Q: What does HSE12 give for a sheet of WMoS2Se2 in Pmc21 (2 layers)?
A: The CBM depth below vacuum is 3.80 eV.

Task: estimate the sX-LDA result for the orthorhombic MgZnS<sub>2</sub> (010) surface in Pmc2<sub>1</sub> (thickness t = 6.8 Å).
Answer: CBM depth below vacuum 3.38 eV

Q: What does PBEsol give for the orthorhombic In<sub>2</sub>AlAs<sub>3</sub> (110) surface in Cmc2<sub>1</sub> (thickness t = 4.1 Å)?
A: The CBM depth below vacuum is 3.51 eV.

Task: estimate the r2SCAN result for the α-lithium azide (010) surface (thickness t = 11.5 Å).
Answer: CBM depth below vacuum 1.83 eV

Task: estimate the PBEsol result for the triclinic Pb<sub>2</sub>AuI<sub>7</sub> (100) surface in P-1 (thickness t = 12.9 Å).
Answer: CBM depth below vacuum 4.94 eV

Task: estimate the HISS result for the orthorhombic Ag<sub>2</sub>GeTe<sub>3</sub> (110) surface in Cmc2<sub>1</sub> (thickness t = 13.2 Å).
Answer: CBM depth below vacuum 4.29 eV

Q: What does PBEsol give for a (111) surface slab of Fr<sub>2</sub>PtI<sub>6</sub> (thickness ≈ 13 Å, indices referred to the ordered cell, Rb substituted for the outermost Fr)?
A: The CBM depth below vacuum is 4.80 eV.

Q: What does TASK give for a nanosheet of monoclinic silver tetrachloroaurate (AgAuCl<sub>4</sub>) in C2/c (number of layers: 2)?
A: The CBM depth below vacuum is 5.85 eV.

Q: What does rVV10 give for a sheet of Bi4Sb2Se4Te5 in Cm (1 layer) (remark: doubtful)?
A: The CBM depth below vacuum is 4.83 eV.

Task: estimate the LDA result for the rhombohedral Li<sub>4</sub>SrAs<sub>2</sub> (11-20) surface in R-3m (thickness t = 8.7 Å).
Answer: CBM depth below vacuum 2.83 eV

Q: What does WC give for the monoclinic InGaAlP<sub>3</sub> (010) surface in Cc (thickness t = 11.9 Å)?
A: The CBM depth below vacuum is 3.93 eV.

Q: What does MS-B86bl give for a nanosheet of Bi<sub>2</sub>STeI<sub>2</sub> (remark: doubtful)?
A: The CBM depth below vacuum is 4.53 eV.

Q: What does HSE06 give for the trigonal Al<sub>4</sub>PAs<sub>3</sub> (11-20) surface in P3m1 (thickness t = 6.0 Å)?
A: The CBM depth below vacuum is 4.25 eV.

Task: estimate the SCAN+rVV10 result for a sheet of Ga6Te2Se3S in Cm (2 layers) (remark: doubtful).
Answer: CBM depth below vacuum 4.05 eV

Q: What does vdW-DF-cx give for a nanosheet of rhombohedral Te<sub>2</sub>As<sub>2</sub>S in R-3m (number of layers: 3)?
A: The CBM depth below vacuum is 4.18 eV.

Q: What does r2SCAN give for a neutral missing O atom (V<sub>O</sub>) (next to 1 Co and 2 Mn) in a sheet of Mn<sub>2</sub>CoO<sub>6</sub> (supercell size: 27 atoms) (remark: not the ground state; doubtful)?
A: The CBM depth below vacuum is 7.17 eV.

Measurements on Y2O3 (Ia-3) find an electron affinity of 1.84 eV.
Task: estimate the HSEsol result for the Gd2S3-type yttrium sesquioxide (001) surface (thickness t = 6.4 Å).
Answer: CBM depth below vacuum 3.42 eV

Task: estimate the rVV10 result for the orthorhombic Al<sub>3</sub>As<sub>2</sub>Sb (100) surface in Pmn2<sub>1</sub> (thickness t = 12.4 Å).
Answer: CBM depth below vacuum 4.26 eV

Q: What does LDA give for the orthorhombic CaPtAs (110) surface in Pmc2<sub>1</sub> (thickness t = 11.7 Å)?
A: The CBM depth below vacuum is 3.82 eV.

Q: What does HISS+SOC give for a sheet of ZrSnS3Se in Pmn21 (1 layer) (remark: doubtful)?
A: The CBM depth below vacuum is 6.05 eV.

Q: What does PBEsol+D3(BJ) give for InGaAl2P2Sb2(010) in Cm (4.1 Å slab)?
A: The CBM depth below vacuum is 3.57 eV.

Task: estimate the r2SCAN+D3(BJ) result for the hexagonal RbZnP (11-20) surface in P-6m2 (thickness t = 12.2 Å).
Answer: CBM depth below vacuum 1.95 eV

Q: What does HSE06 give for the (100) surface of Cd4HgTe5 in I-4m2 (9.2 Å film)?
A: The CBM depth below vacuum is 3.79 eV.

Task: estimate the r2SCAN result for the tetragonal SnHg<sub>3</sub>Se<sub>4</sub> (100) surface in I-42m (thickness t = 15.7 Å).
Answer: CBM depth below vacuum 4.40 eV